Within r2SCAN+rVV10, the reaction Si-F + H2O → Si-OH + HF of one molecule with one Si-F bond in fluorosilicate glass (SiOF) with 7% F (modelled as Si36F8O68) (at one 1.59 Å bond picked for a low transition state, with the attacked Si bonded to 1 F and 3 O, and the leaving F to 1 Si, with the molecule beside it, before it reacts) (remark: the glass is a bond-switching model) is found to have a d(Si–F) between the attacked and leaving atoms of 1.59 angstrom, an internuclear distance r between the attacked silicon and the oxygen of the attacking molecule of 3.63 angstrom, a distance between the attacking molecule's oxygen and the transferring hydrogen of 0.97 angstrom and a d(F_leaving–H_transferred) of 2.69 angstrom.